Simulation summary

Crystal, Symmetry, Functional, Remark, Result
Cs2LiBiBr6, Fm-3m, SCAN+rVV10, -, mean atomic volume 34 Å3/atom
Sn3Ge8Pb, P3m1, GFN1-xTB (tight binding), without LO-TO splitting, highest Γ-point phonon frequency 238 cm^-1
BaHfP2O8, P-3m1, DFT-PBEsol, doubtful, reciprocal of the direction-averaged inverse hole effective mass 2.019 m0
BaSn2Ge2, I4/mmm, PET-OMat-S (machine-learned potential), without LO-TO splitting, highest Γ-point phonon frequency 129 cm^-1